We ran CCSD(T)//ωB97X-D3(BJ) on gaseous Ag(dmae) (name: (2-dimethylaminoethoxo)silver) (remark: not checked against measurements; the ion is at best metastable) and found that its ionization energy (adiabatic) is 7.32 eV.

When gaseous YEt(NH2) (name: amido(ethyl)yttrium) is calculated with ωB97M-V//ωB97X-D3(BJ) (remark: not checked against measurements), the adiabatic ionisation potential (AIP) for forming the rearranged cation is 5.17 eV.

When gaseous GaCl(hfac) (name: chloro(hexafluoroacetylacetonato)gallium) is calculated with ωB97M-V//ωB97X-D3(BJ) (remark: not checked against measurements), the ionization energy (adiabatic) is 7.28 eV.

We ran ωB97M-V//ωB97X-D3(BJ) on gaseous Se(OSiMe3) (name: (trimethylsiloxo)selenium) (remark: not checked against measurements) and found that its ionization energy (adiabatic) is 8.06 eV.

When gaseous ReBr5 (name: rhenium pentabromide) is calculated with ωB97M-V//ωB97X-D3(BJ) (remark: not checked against measurements), the ionization energy (adiabatic) is 9.18 eV, the adiabatic electron affinity is 4.09 eV and the anion VDE is 4.59 eV.